First-principles data

With rev-vdW-DF2, we obtain for a neutral Pd vacancy (site 2 of 5) in tetragonal WPd12In3 [P4/mmm] (32-atom simulation cell) a N(E) within ~0.4 eV of EF of 0.503 states/eV per atom. Calculations on tetragonal SrIr2In2(100) surface [I4/mmm] (t_film = 9.0 Å) with hybrid DFT (HSE06) (remark: doubtful: it includes the strain energy of another functional's geometry) yield a specific surface energy of 1.05 J m⁻². With hybrid DFT (HSE06), we obtain for cubic TiVRhGa(110) surface [F-43m] (t_film = 6.5 Å) a magnetic moment per atom of 0.75 μ_B/atom. Calculations on tetragonal NaMg2AlSe4 [I-42m] with WC yield an elastic constant C44 of 21.06 GPa, a largest normal-mode wavenumber at the simulation cell's Brillouin-zone center of 364.1 cm^-1, a Poisson's ratio (Voigt–Reuss–Hill average) of 0.362, a polycrystalline longitudinal sound velocity of 4.015 km/s, a transverse acoustic velocity vT in polycrystalline form of 1.868 km/s and an elastic Debye temperature θD of 209.7 K. With hybrid DFT (HSE06), we obtain for a (100) slab of Pd2Au2Bi (ca. 14 Å thick, in the ordered crystal's own setting, outermost Au sites occupied by Pt) a computed bandgap of 0.00 eV. Calculations on cubic BaSrPt(110) surface [F-43m] (t_film = 21.0 Å) with SevenNet-l3i5+D3(BJ) (machine-learned potential) yield a specific surface energy of 0.43 J m⁻². With DFT (r2SCAN), we obtain for Na2LiPSe4 [I-4] a formation energy per atom of -0.90 eV/atom. Calculations on I substituting for Te (site 3 of 6) in monoclinic CdZn3STe3 [Pm] (1 of 12 replaced) with DFT (r2SCAN) yield a substitution energy E_sub of 1.19 eV. With DFT (r2SCAN), we obtain for Al substituting for Zn in cubic VMnRuZn [F-43m] (1 of 8 replaced) (remark: doubtful) a N(E) within ~0.4 eV of EF of 0.627 states/eV per atom, a spin polarisation in the vicinity of the Fermi level of -41.69 %, a M_tot per cell of 15.68 μB and a maximum site-projected spin moment of 3.281 μB. Calculations on InGa5Se2S4 [Cm] with HSE12 yield a computed bandgap of 2.43 eV. Calculations on the (11-20) surface of Ag6InAl [R-3] (3.8 Å film) with r2SCAN+SOC yield a N(E) within ~0.2 eV of EF of 0.406 states/eV per atom. Calculations on a neutral Cu vacancy in trigonal Ca3Mg2Cu2P4 [P-3m1] (33-atom simulation cell) with DFT (r2SCAN) yield a mean outward relaxation of the nearest neighbours around the defect of 0.118 Å and a largest displacement magnitude among host-lattice atoms of 0.118 Å.